Q: What does r2SCAN meta-GGA give for rhombohedral C₃NTi₄ (#166)?
A: The resistivity at 300 K of a square wire 8 nm wide in r2SCAN, with any correction for spin-orbit coupling is 30.3 μΩ cm, the Drude lifetime of the electrons at 300 K in r2SCAN, with any correction for spin-orbit coupling is 18.1 fs, the phonon-limited resistivity at 77 K by Ziman's formula in r2SCAN, with any correction for spin-orbit coupling is 0.58 μΩ cm, the plasma energy in r2SCAN, with any correction for spin-orbit coupling is 4.42 eV, the rise of the phonon-limited resistivity with temperature at 300 K is 0.522 % per K and the ratio of the highest to the lowest resistivity by direction in r2SCAN, with any correction for spin-orbit coupling is 1.67.

Q: What does r²SCAN+U with the gap of HSE06, with independent particles give for orthorhombic CuMnO₄V (#63)?
A: The film's extinction coefficient k at 365 nm is 0.75 and the film's refractive index n at 365 nm is 2.68.

Q: What does r2SCAN meta-GGA give for rhombohedral La₃O₆Y (#148) (gap: HSE06, wavelength: 589, thickness: 500)?
A: The computed Kane energy of the transition across the least direct gap is 0.04 eV.

Task: estimate the r2SCAN meta-GGA result for the (131) surface of TiGeSi (Cmcm).
Answer: surface energy 1.42 J/m²

Task: estimate the r2SCAN meta-GGA result for the (310) surface plane of cubic BeCd₃Te₄ (#215) (remark: perhaps lowered by a distortion).
Answer: surface energy 0.37 J/m²

Task: estimate the r2SCAN meta-GGA result for the (102) surface of NdBiO2Cl2 (P4mm).
Answer: surface energy 0.73 J/m²

Q: What does r²SCAN, at 300 K with vibrations give for Pm3Er (P63/mmc)?
A: The volume at 300 K with vibrations by r2SCAN is 34.56 Å³ per atom.

Q: What does strained cells' levels (r²SCAN, without spin-orbit coupling) give for orthorhombic AsGeSe (#52)?
A: The holes' deformation potential is 1.3 eV.

Q: What does r²SCAN+rVV10 give for Tm2Hg (Pnma)?
A: The density is 11.67 g/cm³ and the states at Fermi level is 0.22 per eV per atom.

Task: estimate the HSE06 with spin-orbit coupling where it matters, at 300 K result for monoclinic Ga₂Se₃.
Answer: density-of-states mass of the electrons in HSE06 0.18 mₑ

Q: What does r2SCAN meta-GGA give for A15 Mo3Ge (Pm-3n)?
A: The phonon-limited resistivity at 300 K along the best direction in r2SCAN, with any correction for spin-orbit coupling is 15.32 μΩ cm.

Q: What does r²SCAN+rVV10 give for K2TlGdI6 (R3)?
A: The shear modulus is 3 GPa and the Young's modulus is 9 GPa.

Q: What does r²SCAN+rVV10 give for rhombohedral AlBiCdTe (#160)?
A: The lattice thermal conductivity along a at 300 K by the Boltzmann equation in r2SCAN is 6.50 W/(m K), the lattice thermal conductivity along b at 300 K by the Boltzmann equation in r2SCAN is 6.50 W/(m K), the lattice thermal conductivity along c at 300 K by the Boltzmann equation in r2SCAN is 5.76 W/(m K), the free path beyond which half of the heat is carried at 300 K by the Boltzmann equation in r2SCAN is 89.5 nm, the mean lattice thermal conductivity with one isotope of each element at 300 K by the Boltzmann equation in r2SCAN is 6.33 W/(m K) and the share of the heat-carrying phonons' scattering that is by four-phonon collisions at 300 K by the Boltzmann equation in r2SCAN is 26.7 %.

Task: estimate the r²SCAN+rVV10 result for cubic BNb₂Ru₆ (#225).
Answer: bulk modulus 297 GPa

Q: What does r2SCAN meta-GGA give for orthorhombic B₂C₆Ca (#65)?
A: The shear modulus is 84 GPa and the Young's modulus is 210 GPa.

Task: estimate the r²SCAN, from the Fermi surface result for tetragonal CaCu₄P₃ (#123).
Answer: mean plasma frequency 4.23 eV

Q: What does rev-vdW-DF2 give for hexagonal FeS₆Ta₃ (#182)?
A: The density is 8.06 g/cm³ and the states at Fermi level is 0.17 per eV per atom.

Q: What does r2SCAN meta-GGA give for orthorhombic IrMgO₄ (#65)?
A: The volume is 10.8 Å³ per atom.

Q: What does r2SCAN meta-GGA give for the (130) surface plane of orthorhombic Cu₄Si₂Sr (#65)?
A: The work function is 3.71 eV.

Task: estimate the HSE06 hybrid DFT result for zinc-blende MgSe (F-43m) (wavelength: 193).
Answer: refractive index at 193 nm on HSE06's bands 2.74 and birefringence at 193 nm on HSE06's bands 0.000

Q: What does r²SCAN+rVV10 give for trigonal Br₂Ca₂S (#164)?
A: The lattice thermal conductivity along a at 300 K by the Boltzmann equation in r2SCAN is 6.04 W/(m K), the lattice thermal conductivity along b at 300 K by the Boltzmann equation in r2SCAN is 6.04 W/(m K), the lattice thermal conductivity along c at 300 K by the Boltzmann equation in r2SCAN is 0.94 W/(m K), the free path beyond which half of the heat is carried at 300 K by the Boltzmann equation in r2SCAN is 33.4 nm, the mean lattice thermal conductivity with one isotope of each element at 300 K by the Boltzmann equation in r2SCAN is 4.40 W/(m K) and the share of the heat-carrying phonons' scattering that is by four-phonon collisions at 300 K by the Boltzmann equation in r2SCAN is 9.1 %.

Task: estimate the HSE06 hybrid DFT result for rhombohedral AlO₆Sc₃ (#148).
Answer: volume 10.9 Å³ per atom

Task: estimate the G0W0 with the Bethe-Salpeter equation (from r²SCAN) result for monoclinic AuMg₂O₆Ta (#11) (remark: estimated for the indirect exciton, with the direct one at 2.32 eV).
Answer: computed optical gap by G0W0 and the Bethe-Salpeter equation 2.15 eV

Q: What does Boltzmann equation in r²SCAN give for chalcopyrite CdGeP₂ (#122)?
A: The share of the lattice thermal conductivity that is tunnelling between modes at 300 K by the Boltzmann equation in r2SCAN is 0.96 %, the ratio of the best direction's lattice thermal conductivity to the worst's at 300 K by the Boltzmann equation in r2SCAN is 1.00, the lattice thermal conductivity in its worst direction at 300 K by the Boltzmann equation in r2SCAN is 14.02 W/(m K), the mean width of the phonons, as a share of their frequency, at 300 K by the Boltzmann equation in r2SCAN is 0.68 % and the mean lattice thermal conductivity in r2SCAN at 300 K is 14.1 W/(m K).
In the lab, CdGeP2 (I-42d) shows a thermal conductivity of 11 W/(m K) (chalcopyrite, 300 K).